Calculated properties

W deposition reaction WCl5(g) + 5/3 (CH3)2NNH2(g) → W(s) + 5/3 CH3NCH2(g) + 5/6 N2(g) + 5 HCl(g) by CCSD(T) with measured sublimation enthalpies → reaction enthalpy at 298 K -0.16 eV